First-principles data

* Cd6MnO8 (Fm-3m): PBE+U magnetic moment per atom 0.2 μB/atom
* CaCu5-type LaNi5 (P6/mmm), +1% biaxial strain in the (0001) plane, other dimensions held: PBEsol magnetic moment per atom 0.2 μB/atom